triclinic Ba3TeO6 in P-1, no. 2 / an optimally tuned hybrid (PBE-based, with a spin-orbit correction) / computed lowest direct band gap minus fundamental band gap from the optimally tuned hybrid 0.17 eV